First-principles data

Task: estimate the PET-OMAD-S (machine-learned potential) result for the tetragonal HfTa2N(1 0 0) surface (No. 129) (9.8 Å slab).
Answer: surface energy per unit area 2.56 J/m2

Task: estimate the optB88-vdW result for the tetragonal Y3PdAg2(1 1 0) surface (No. 123) (10.0 Å slab) (remark: doubtful: it includes the strain energy of another functional's geometry).
Answer: surface energy per unit area 1.14 J/m2

Q: What does HSE give for the tetragonal Ti3Fe2Pd(1 1 0) surface (No. 123) (6.1 Å slab) (remark: doubtful: it includes the strain energy of another functional's geometry)?
A: The surface energy per unit area is 2.55 J/m2.

Q: What does rev-vdW-DF2 give for the (10-10) surface of Sc3IrRh2Sn3 (P-62m) (19.2 Å film) (remark: doubtful: it includes the strain energy of another functional's geometry)?
A: The surface energy per unit area is 1.53 J/m2.

Task: estimate the r²SCAN+SOC result for the tetragonal YAu2(0 0 1) surface (No. 139) (17.9 Å slab) (remark: doubtful: it includes the strain energy of another functional's geometry).
Answer: surface energy per unit area 1.36 J/m2

Q: What does vdW-DF-cx give for the tetragonal V5W4Cr(1 0 1) surface (No. 123) (11.8 Å slab) (remark: doubtful: it includes the strain energy of another functional's geometry)?
A: The surface energy per unit area is 3.90 J/m2.

Q: What does EAM (force field) give for the rhombohedral PtPdNi2(11-20) surface (No. 166) (5.3 Å slab)?
A: The surface energy per unit area is 1.94 J/m2.

Task: estimate the GGA-PBEsol result for the tetragonal Sc2NiAl4Si2(0 0 1) surface (No. 139) (9.3 Å slab).
Answer: surface energy per unit area 1.31 J/m2